Crystal & Symmetry & System & Functional & Result \\
\hline
CaNiIn2 & Cmcm & axes a < c < b & DFT (r2SCAN) & lattice constant a 4.316 Å; unit-cell parameter b 10.471 Å; lattice constant c 7.547 Å \\
L10 TiGa & P4/mmm & - & DFT (PBEsol) & lattice constant a 2.7779 Å; lattice constant c 3.9163 Å \\